WPdSi (Cm), on the lattice of WGeSi by DFT (LDA) → density of states within about 0.4 eV of the Fermi level 0.591 states/eV per atom
GaAl5N6 (P31m, no. 157), +1% biaxial strain in the (11-20) plane by HSE06@PBE → computed smallest direct gap 4.843 eV
LiSbTe2 (R-3m, no. 166), -1% biaxial strain in the (0001) plane by PET-OMAD-S (machine-learned potential) → volume 26.9 Å³/atom
W2IrPt (Pmm2, no. 25) by MACE-MPA-0 (machine-learned potential) (remark: without LO-TO splitting) → highest zone-center phonon 152 cm-1